First-principles data

compound & symmetry & case & method & remark & directionally averaged hole effective mass (harmonic mean) [m_e] \\
\hline
fluorite cadmium difluoride & Fm-3m & -4.5% [110] uniaxial strain & r²SCAN & doubtful & 2.178 \\